Simulation summary

| compound | space group | case | method | remark | result |
|---|---|---|---|---|---|
| Cd4ZnSe3S2 | C2 | - | PBEsol+D3(BJ) | doubtful: it includes the strain energy of another functional's geometry | formation energy per atom -0.56 eV atom⁻¹ |
| ordered Ga0.75Al0.25Se | #156 | - | r2SCAN+rVV10 | - | formation energy per atom -0.72 eV atom⁻¹ |
| (100) InAl2NP2 surface | #119 | 7.5 Å film | HSE06 | - | conduction band minimum below the vacuum level 3.87 eV |
| stannite Cu2CdSiTe4 | I-42m | Ag substituting for Cu, 1 in 8 | mBEEF | doubtful: it includes the strain energy of another functional's geometry | ΔE_sub -0.01 eV |
| (010) Ti3C2N surface | #71 | 4.3 Å film | HSE06 | - | WF 3.23 eV |
| SrYO | #12 | - | PBEsol | - | formation energy per atom -1.95 eV atom⁻¹ |
| Ru2O5 | C2/m | - | r2SCAN | - | smallest interatomic separation 1.831 Å |
| Ag2GeTe3 | #9 | Ge-site Si, 1 in 6 | r2SCAN | - | theoretical gap between the highest occupied and lowest unoccupied levels 0.158 eV |
| CsNaPH | P3m1 | - | MACE-MPA-0 (machine-learned potential) | - | K0 16 GPa |
| MgYSn2 | #121 | neutral Mg self-interstitial, 32-atom cell, from the pure elements | PBEsol | - | defect formation energy 1.16 eV |
| ZrTi2Pd4Sb4 | #121 | - | PBEsol | - | formation energy per atom -0.65 eV atom⁻¹ |
| InSb (indium antimonide) | #156 | Sb-site S, 1 in 18 | HSE06 | - | theoretical gap between the highest occupied and lowest unoccupied levels 0.000 eV |